Computed values

compound, space group, functional, volume [Å³ per atom]
rhombohedral NpTeO6, "R-3, #148", r²SCAN, 14.0
tetragonal Na2UNbO6, "P4mm, #99", r2SCAN+U, 14.2
tetragonal MgZrPt2Bi2, "I-42d, #122", r²SCAN, 22.8
monoclinic Cs2Cu2PdBr6, "C2/m, #12", r2SCAN+rVV10, 29.9